DFT results

When the band of the up-and-down vibration of H bonded to three Mo (mixed with the in-plane vibration of H bonded to three Mo; one mode per cell) at the reacting site after the step OH* → O* + H* (earlier: OH is adsorbed alone) on pristine Mo(110) slab (A_cell = 1.1 nm²) is calculated with PBEsol (remark: such values missed their lab check in r2SCAN+rVV10; the product may have lower forms), the harmonic vibrational wavenumber ν̃ is 1178 cm^-1.